DFT results

Within r2SCAN+rVV10, the Ba2 Ga1 S5 Sb1(010) surface (space group Pnma, no. 62) (terminated by Ba over S, from the bulk band edges) is found to have an ionization potential of 3.89 eV.
Within r2SCAN, the Ge1 Ni3 S4(100) surface (space group C2, no. 5) (terminated by NiGe over S, from the bulk band edges) is found to have an ionization potential of 4.61 eV.